First-principles data

compound; system; method; remark; reaction energy (from the separated reactants to the adsorbed products) [eV]
bare (0001) face of ruthenium; "reaction PhCOOH → C7H5O2* + H* (by C-H scission; PhCOOH = benzoic acid), in-plane cell area 1.01 nm²"; optB88-vdW//r2SCAN+rVV10; not checked against measurements; -2.20